Compound  Space group  Case  Functional  Remark  Result
rhombohedral SrMg₂ScAu₄  R3̄m  neutral scandium on the gold site (ScAu) (4-fold site), 32-atom simulation cell, with respect to the elemental phases  LDA  doubtful: it includes the strain energy of another functional's geometry  E_f 2.04 eV
tetragonal La₂BiTe(001)  I4₁/amd  thickness t = 9.7 Å  PBEsol  -  surface energy σ 0.50 J/m^2